Calculated properties

| Formula | Space group | Case | measured | Theory | Remark | Result |
|---|---|---|---|---|---|---|
| VMo | P4/nmm | (001) surface, 12.2 Å film | - | r2SCAN | doubtful: the cells may differ in a second way, such as a distortion that only some of them made, so their differences needn't come from the stated change | surface energy 3.53 J/m^2 |
| CsLiCdO$_{2}$(010) slab | P$\bar{1}$, no. 2 | 11.2 Å film | - | HSE06 | - | VBM depth below vacuum 4.30 eV |
| Nb$_{2}$Mn$_{3}$Ge | P6$_{3}$/mmc, no. 194 | - | - | r2SCAN | - | polycrystalline shear wave velocity 3.488 km/s; θ$_{D}$^el 475.5 K |
| Ba$_{2}$SrS$_{3}$(10$\bar{1}$0) slab | P$\bar{3}$m1, no. 164 | 7.6 Å film | - | HSEsol | - | electron affinity (EA) 2.38 eV |
| Ru4Cu3O12 | Im-3 | S substituting for O, 1 in 24 | - | PBEsol | - | energy of substitution 2.48 eV |
| Zr$_{3}$Ni$_{4}$Sb$_{2}$As$_{2}$ | Fmm2, no. 42 | V$_{Sb}^{0}$ defect, 33-atom cell, from the pure elements | - | LDA | doubtful: it includes the strain energy of another functional's geometry | formation energy E$_{f}$ 4.88 eV |
| Ca$_{3}$Ru$_{4}$Ge$_{4}$ | I$\bar{4}$3m, no. 217 | Si$_{Ge}$ defect, 1 in 12 | - | BEEF-vdW | - | density of states within about 0.4 eV of the Fermi energy 0.525 states/eV per atom |
| Pt$_{3}$Pd$_{7}$ | P$\bar{1}$, no. 2 | In$_{Pd}$ defect (site 1 of 4), 1 in 21 | - | PBEsol | - | density of states within about 0.4 eV of the Fermi energy 1.486 states/eV per atom |
| ordered Mg$_{0.25}$Cd$_{0.25}$Zn$_{0.5}$Se$_{0.25}$S$_{0.75}$ | Cm, no. 8 | - | - | r2SCAN | doubtful: it includes the strain energy of another functional's geometry | mixing energy relative to MgCdZn$_{2}$S$_{4}$ and MgCdZn$_{2}$Se$_{4}$ in the R3m structure 20.98 meV atom⁻¹ |
| Nb$_{3}$FeNi | Fmmm, no. 69 | - | - | GAM | doubtful: it includes the strain energy of another functional's geometry | formation energy per atom 0.26 eV atom⁻¹ |
| α-tellurium dioxide | - | Ca$_{Te}$ defect, 1 in 8 | undoped TeO2 (P41212): optical gap 3.5 eV | DD-r2SCANH | - | calculated widest band gap in the vicinity of the Fermi level 3.552 eV; calculated HOMO-LUMO energy gap ΔE$_{HL}$ 3.552 eV |
| Pt2Cu3 | Pm | neutral Cu-on-Pt antisite (site 1 of 4), 30-atom cell | - | r2SCAN+SOC | - | density of states within about 0.4 eV of the Fermi energy 0.494 states/eV per atom |
| Cs$_{3}$Ag$_{3}$P$_{2}$ | R$\bar{3}$m, no. 166 | - | - | PBEsol | - | single-crystal elastic constant C33 45.08 GPa; single-crystal elastic constant C44 9.21 GPa; Hill-averaged Poisson ratio 0.340; longitudinal acoustic velocity (polycrystalline average) 2.550 km/s; polycrystalline shear wave velocity 1.255 km/s; θ$_{D}$^el 134.6 K |
| HfZr4N | P-1 | (110) surface, 7.4 Å film | - | HSE03 | - | density of states within about 0.2 eV of the Fermi energy 0.796 states/eV per atom |
| RbCrSe$_{2}$ | P$\bar{3}$m1, no. 164 | - | - | r2SCAN | - | a 3.844 Å; c-axis length 7.813 Å; crystallographic density D$_{x}$ 4.906 g/cm3; mean distance to the closest neighbouring atom 2.792 Å; minimum distance between any two atoms 2.590 Å |
| ordered Sn$_{0.5}$Ge$_{0.5}$S$_{0.5}$Se$_{0.5}$ | P2$_{1}$/m, no. 11 | - | - | r2SCAN+rVV10 | - | volume 24.3 A^3/atom |
| Hf$_{4}$Nb$_{2}$Al$_{3}$C$_{3}$ | C2/c, no. 15 | V$_{Hf}^{0}$ defect (site 1 of 2), 24-atom cell, from the pure elements | - | HSE06 | doubtful: it includes the strain energy of another functional's geometry | formation energy E$_{f}$ 5.32 eV |
| Ba$_{2}$LuWO$_{6}$(110) slab | Fm$\bar{3}$m, no. 225 | 5.9 Å film | - | r2SCAN | - | E$_{vac}$ − E$_{F}$ 3.49 eV |
| CoPtCuAl$_{5}$(110) slab | P4mm, no. 99 | 10.0 Å film | - | HSE06 | - | calculated band gap 0.00 eV |
| Ga4PAs2Sb | P-4m2 | neutral Sb vacancy, 32-atom cell, from the pure elements | - | SCAN | doubtful: it includes the strain energy of another functional's geometry | formation energy E$_{f}$ 2.73 eV |
| Hg$_{3}$STe$_{2}$ | I$\bar{4}$m2, no. 119 | - | - | PET-OMat-S (machine-learned potential) | - | G$_{VRH}$ 12.53 GPa; Young's modulus (Voigt–Reuss–Hill average) 33.71 GPa; single-crystal elastic constant C11 59.16 GPa; single-crystal elastic constant C12 19.09 GPa; single-crystal elastic constant C13 31.80 GPa; single-crystal elastic constant C33 44.20 GPa |
| NbAlC | P4/nmm | - | - | r2SCAN+rVV10 | - | density of states within about 0.2 eV of the Fermi energy 0.453 states/eV per atom |
| ThFe2Si2 | I4/mmm | (100) surface, 6.0 Å film | - | PBEsol | - | mean distance to the closest neighbouring atom 2.403 Å; height difference between the highest and lowest nuclei in the film 4.034 Å; minimum distance between any two atoms 2.193 Å |
| TiMnRuAl | F$\bar{4}$3m, no. 216 | - | - | rev-vdW-DF2 | - | magnetization M 0.48 μB per atom |